Simulation summary

HSE06 on r2SCAN geometries predicts that a Ga atom (bonded to 5 O; to 6 O without the defect; 1.99 Å from the defect) at an O vacancy (charge 0; the missing O was bonded to 1 In and 3 Ga; nearest metals Ga at 1.5 Å, Ga at 2.0 Å, Ga at 2.4 Å, In at 2.5 Å and Ga at 3.2 Å) in a-In–Ga–Zn–O with cation ratio In:Ga:Zn = 1:4:1 (remark: such values missed their lab check; a learned potential made the glass) has a ⁷¹Ga NMR quadrupolar coupling parameter C_Q of -14.8 MHz.
r2SCAN predicts that a Ga atom (bonded to 4 O; 3.20 Å from the defect) at interstitial H (charge -1; as H on metal; nearest metals Ga at 1.6 Å, Ga at 2.3 Å, Ga at 2.6 Å, Ga at 3.0 Å and Ga at 3.2 Å) in amorphous Ga-Zn mixed oxide with a molar Ga-to-Zn ratio of 5:1 (remark: such values missed their lab check; a learned potential made the glass; usually not the lowest form at this charge) has a ⁷¹Ga NMR quadrupolar coupling parameter C_Q of 20.3 MHz and a η (EFG) of 0.73.
HSE06 on r2SCAN geometries predicts that a Ga atom (bonded to 4 O; 2.41 Å from the defect) at an O vacancy (charge +2; the missing O was bonded to 1 In and 2 Ga; nearest metals Ga at 2.4 Å, In at 2.5 Å, Ga at 2.5 Å, In at 3.1 Å and Ga at 3.6 Å) in amorphous In-Ga mixed oxide with a molar In-to-Ga ratio of 1:2 (remark: such values missed their lab check; a learned potential made the glass; includes a lasting rearrangement of the glass) has a ⁷¹Ga NMR quadrupolar coupling parameter C_Q of 25.1 MHz.
LAK on r2SCAN geometries predicts that a Ga atom (bonded to 4 O; 2.22 Å from the defect) at an O vacancy (charge +2; the missing O was bonded to 2 Ga and 1 Zn; nearest metals Zn at 2.0 Å, Ga at 2.2 Å, Ga at 2.9 Å, Zn at 3.3 Å and Ga at 3.5 Å) in amorphous Ga-Zn oxide (Ga:Zn = 1:1) (remark: such values missed their lab check; a learned potential made the glass) has a ⁷¹Ga NMR quadrupolar coupling parameter C_Q of 26.1 MHz.
r2SCAN gives a Ga atom (bonded to 4 O; 2.33 Å from the defect) at interstitial H (charge +1; as a hydroxyl; nearest metals Ga at 2.3 Å, Ga at 2.4 Å, Ga at 2.6 Å, Zn at 2.6 Å and Zn at 3.0 Å) in amorphous Ga-Zn mixed oxide with a molar Ga-to-Zn ratio of 2:1 (remark: such values missed their lab check; a learned potential made the glass) a ⁷¹Ga NMR quadrupolar coupling parameter C_Q of 14.2 MHz and a η (EFG) of 0.88.
r2SCAN predicts that a Ga atom (bonded to 4 O; 2.91 Å from the defect) at an O vacancy holding two H (charge 0; as two H on metals; the missing O was bonded to 2 In and 1 Ga; nearest metals Ga at 2.0 Å, In at 2.0 Å, In at 2.2 Å, Ga at 3.2 Å and Ga at 3.4 Å) in amorphous In-Ga-Zn oxide (In:Ga:Zn = 3:2:1) (remark: such values missed their lab check; a learned potential made the glass) has a ⁷¹Ga NMR quadrupolar coupling parameter C_Q of 23.5 MHz and a η (EFG) of 0.86.
LAK on r2SCAN geometries gives a Ga atom (bonded to 5 O at 1.89 to 2.05 Å) in amorphous In-Ga oxide (In:Ga = 1:5) (defect-free, quenched sample 8) (remark: such values missed their lab check; a learned potential made the glass) a ⁷¹Ga NMR quadrupolar coupling parameter C_Q of 16.0 MHz.
LAK on r2SCAN geometries gives a Ga atom (bonded to 4 O; 3.43 Å from the defect) at an O vacancy holding one H (charge +1; as H on metal; the missing O was bonded to 2 In and 2 Ga; nearest metals Ga at 1.9 Å, Ga at 2.4 Å, In at 2.4 Å, In at 2.8 Å and In at 3.4 Å) in a-In–Ga–Zn–O with cation ratio In:Ga:Zn = 2:3:1 (remark: such values missed their lab check; a learned potential made the glass) a ⁷¹Ga NMR quadrupolar coupling parameter C_Q of 11.7 MHz.
r2SCAN predicts that a Ga atom (bonded to 4 O; 3.35 Å from the defect) at interstitial H (charge -1; as H on metal; nearest metals Zn at 1.7 Å, Ga at 1.7 Å, Ga at 2.7 Å, Zn at 2.8 Å and Zn at 3.1 Å) in amorphous Ga-Zn mixed oxide with a molar Ga-to-Zn ratio of 1:2 (remark: such values missed their lab check; a learned potential made the glass; usually not the lowest form at this charge) has a ⁷¹Ga NMR quadrupolar coupling parameter C_Q of -16.1 MHz and a η (EFG) of 0.66.
LAK on r2SCAN geometries predicts that a Ga atom (bonded to 4 O at 1.82 to 1.87 Å) (the 2nd highest in coupling of 3 such) in a-In–Ga–Zn–O with cation ratio In:Ga:Zn = 4:1:1 (defect-free quenched configuration #5) (remark: such values missed their lab check; a learned potential made the glass) has a ⁷¹Ga NMR quadrupolar coupling parameter C_Q of 6.6 MHz.
r2SCAN predicts that a Ga atom (bonded to 6 O; 3.90 Å from the defect) at an O vacancy (charge +2; the missing O was bonded to 3 Ga; nearest metals Ga at 2.1 Å, Ga at 2.2 Å, Ga at 3.0 Å, Ga at 3.1 Å and Ga at 3.3 Å) in Ga2O3 (amorphous) (remark: such values missed their lab check; a learned potential made the glass) has a ⁷¹Ga NMR quadrupolar coupling parameter C_Q of 9.1 MHz and a η (EFG) of 0.63.
LAK on r2SCAN geometries gives a Ga atom (bonded to 4 O at 1.80 to 1.88 Å) in amorphous In-Ga mixed oxide with a molar In-to-Ga ratio of 2:1 (defect-free quenched configuration #3) (remark: such values missed their lab check; a learned potential made the glass) a ⁷¹Ga NMR quadrupolar coupling parameter C_Q of 22.2 MHz.